Calculated properties

When ordered SrHf0.5Zr0.25Ti0.25O3 (space group P4/m, tetragonal) is calculated with HSE06 (remark: doubtful: it includes the strain energy of another functional's geometry), the excess enthalpy over a mechanical mixture of P4/mbm Sr2HfZrO6 and P4/mbm Sr2HfTiO6 is 4.763 meV atom⁻¹.